## GeSiO4 (space group P2/c)
PET-OMAD-S (machine-learned potential) results
remark: without LO-TO splitting
highest-frequency Γ mode without LO–TO splitting: 836 1/cm